Calculated properties

1. NbFeCuLiO5 (C2, monoclinic): r²SCAN magnetic moment per atom 0.00 μB/atom
2. FeCuO2F (P4/nmm, tetragonal): r2SCAN+U magnetic moment per atom 0.00 μB/atom
3. SnInV6 (Pmma, orthorhombic): r²SCAN magnetic moment per atom 0.00 μB/atom
4. BeZnTe2 (P4/nmm, tetragonal): r2SCAN+rVV10 magnetic moment per atom 0.00 μB/atom